Computed values

Compound  Space group  System  Method  Remark  Surface energy σ [J/m^2]
HfSe  P-6m2  (10-10) surface  DFT-r2SCAN  -  1.57
K2Pd2V2OS7  P2_1  (012) surface  r²SCAN+U+rVV10  may be polar  0.46